Computed values

With PET-OMat-S (machine-learned potential), we obtain for the chromium titanium nitride CrTiN2 (P4/mmm, no. 123) (-1% uniaxial strain parallel to [001]) a strain energy per atom of 1.269 meV per atom and a uniaxial stress (tension positive) of -4.657 GPa.
With GGA-PBEsol, we obtain for wurtzite GaP (P63mc) (+1% uniaxial strain along [11-20], other dimensions held) a strain energy per atom of 0.866 meV per atom and a uniaxial stress (tension positive) of 1.571 GPa.
With LDA, we obtain for the scandium indium nitride ScInN2 (C2/m, no. 12) (+0.5% isotropic strain within the (001) plane) a strain energy per atom of 0.700 meV per atom and an average in-plane stress (tensile positive) of 1.900 GPa.
With GGA-PBEsol, we obtain for the potassium lanthanum tin oxide KLaSn2O6 (I-42m, no. 121) (-0.75% isotropic strain within the (001) plane) a strain energy per atom of 1.459 meV per atom and an average in-plane stress (tensile positive) of -2.107 GPa.
With GGA-PBEsol, we obtain for the rubidium magnesium zinc fluoride Rb2MgZnF6 (P4/mmm, no. 123) (-0.75% isotropic strain within the (001) plane) a strain energy per atom of 0.841 meV per atom.
With LDA, we obtain for SrCaO2 (R-3m) (+1.2% uniaxial strain along [0001]) a strain energy per atom of 1.181 meV per atom and a uniaxial stress (tension positive) of 2.147 GPa.
Calculations on hexagonal InN (-2.4% isotropic strain within the (11-20) plane) with GFN1-xTB (tight binding) yield a strain energy per atom of 8.150 meV per atom and an average in-plane stress (tensile positive) of -3.154 GPa.
Calculations on thortveitite (Sc2Si2O7) (C2/m) (-3% biaxial strain in the (001) plane) with SevenNet-l3i5 (machine-learned potential) yield a strain energy per atom of 15.76 meV per atom and an average in-plane stress (tensile positive) of -7.254 GPa.
With MACE-MPA-0 (machine-learned potential), we obtain for Sn2GeSi (P-4m2, no. 115) ((001)-plane biaxial strain: +1%, cell clamped out of plane) a strain energy per atom of 2.233 meV per atom and an average in-plane stress (tensile positive) of 1.241 GPa.
Calculations on intermetallic MoCo2Al (Fm-3m, no. 225) (+3% strain along [001], no Poisson relaxation) with SevenNet-l3i5 (machine-learned potential) yield a strain energy per atom of 6.049 meV per atom and a uniaxial stress (tension positive) of 4.951 GPa.
With GGA-PBEsol, we obtain for Co4GeSi3 (R3) (+2% biaxial strain in the (10-10) plane) a strain energy per atom of 10.75 meV per atom and an average in-plane stress (tensile positive) of 7.680 GPa.
With Tersoff (force field), we obtain for Ge9Si (I-4m2) (+2.4% biaxial strain in the (001) plane) a strain energy per atom of 11.81 meV per atom and an average in-plane stress (tensile positive) of 3.412 GPa.
With LDA, we obtain for Mg2SSe (P-4m2, no. 115) (+2.4% isotropic strain within the (001) plane) a strain energy per atom of 3.288 meV per atom and an average in-plane stress (tensile positive) of 0.936 GPa.
With EAM (force field), we obtain for intermetallic CoPt2Cu2 (R3m, no. 160) (-3% uniaxial strain parallel to [11-20]) a strain energy per atom of 5.488 meV per atom and a uniaxial stress (tension positive) of -4.898 GPa.
With SevenNet-l3i5 (machine-learned potential), we obtain for A-type Gd2O3 ((0001)-plane biaxial strain: +1%, cell clamped out of plane) a strain energy per atom of 3.156 meV per atom and an average in-plane stress (tensile positive) of 3.391 GPa.
Calculations on Al2AsSb (R3m) (-1% biaxial strain in the (11-20) plane) with CHGNet 0.3.0 (machine-learned potential) yield a strain energy per atom of 0.587 meV per atom and an average in-plane stress (tensile positive) of -0.451 GPa.
Calculations on rock-salt PbTe (Fm-3m) (+2.4% uniaxial strain along [001], other dimensions held) with GGA-PBEsol yield a strain energy per atom of 6.636 meV per atom and a uniaxial stress (tension positive) of 2.609 GPa.
With MACE-MPA-0 (machine-learned potential), we obtain for HfZrCN (P2/m, no. 10) (-1.5% strain along [001], no Poisson relaxation) a strain energy per atom of 4.506 meV per atom and a uniaxial stress (tension positive) of -7.943 GPa.
With GGA-PBE, we obtain for Hf2CN (P4/mmm, no. 123) (+2% isotropic strain within the (100) plane) (remark: doubtful) a strain energy per atom of 16.28 meV per atom.
Calculations on intermetallic CoAuAl3 (P3m1, no. 156) (+2% strain along [0001], no Poisson relaxation) with EAM (force field) yield a strain energy per atom of 2.714 meV per atom and a uniaxial stress (tension positive) of 2.456 GPa.
Calculations on W3MoTeSe7 (Pm, no. 6) (-3% isotropic strain within the (001) plane) with GFN1-xTB (tight binding) (remark: doubtful: it relaxed to a cell whose proportions differ from the given one's by over 8%) yield a strain energy per atom of 17.38 meV per atom and an average in-plane stress (tensile positive) of -4.847 GPa.
With PET-OMat-S (machine-learned potential), we obtain for Li8GeO6 (P6_3cm, no. 185) (+1% uniaxial strain parallel to [1-100]) a strain energy per atom of 0.348 meV per atom and a uniaxial stress (tension positive) of 1.156 GPa.
Calculations on the magnesium tin nitride MgSnN2 (P3m1, no. 156) ((11-20)-plane biaxial strain: +1.6%, cell clamped out of plane) with MACE-MPA-0 (machine-learned potential) yield a strain energy per atom of 5.823 meV per atom and an average in-plane stress (tensile positive) of 3.905 GPa.
With Stillinger-Weber (force field), we obtain for CdZn5S3Se3 (Cm, no. 8) (-1% isotropic strain within the (001) plane) a strain energy per atom of 1.686 meV per atom and an average in-plane stress (tensile positive) of -1.235 GPa.